DFT results

Formula	Method	Remark	Activation enthalpy at 298 K relative to the separated reactants on the singlet surface [kJ mol⁻¹]
protolytic elimination of HI from Hf(CH₃O)I₃ + CH₃OH to form Hf(CH₃O)₂I₂ in the gas phase	PBE0-D3(BJ)//ωB97X-D3(BJ)	the same calculation in ωB97M-V missed its lab check on activation energies	4.8
gas-phase protolysis Ru(CH3)Cp(CO)2 + N2H4 → Ru(NH2NH)(CH3)(CO)2 + CpH	ωB97M-V//ωB97X-D3(BJ)	this method missed its lab check on activation energies; the saddle lies below the separated products	106.7